MgLa2CN (Cmme), 2 + 2 superlattice | DFT-r2SCAN | average distance between C and its 6 nearest neighbours 2.610 angstrom